Simulation summary

## elpasolite CrF6K2Na
r2SCAN+rVV10 results
volumetric mass density: 3.24 g/cm3
formation energy ΔEcp relative to the most competing phases: -49 meV/atom
atomization energy per atom: 4.41 eV/atom

## Al2Pt3Sr (P6/mmm, no. 191)
r²SCAN results
volumetric mass density: 11.03 g/cm3
atomization energy per atom: 5.44 eV/atom
N(EF): 0.22 per eV per atom

## Rh3Ti (P63/mmc, no. 194)
GGA-PBE results
volumetric mass density: 10.36 g/cm3
atomization energy per atom: 6.22 eV/atom
N(EF): 0.85 per eV per atom
experimental value: Rh3Ti (Pm-3m): density = 10.51 g/cm³

## Bi2RhS4Br (C2/m)
r2SCAN+D3 results
volumetric mass density: 6.35 g/cm3
formation energy ΔEcp relative to the most competing phases: 48 meV/atom